DFT results

Formula, System, Functional, Remark, Highest harmonic vibrational frequency of the defect atoms (host fixed) [cm-1], q_Bader of that O [e]
interstitial O in a-InGaZnO4 at a reduced density of 5.53 g/cm³, "charge -2, as an oxide ion, with O bonded to Zn at 1.85 Å, Zn at 1.89 Å, In at 2.07 Å", r2SCAN, a learned potential made the glass, 675, -1.26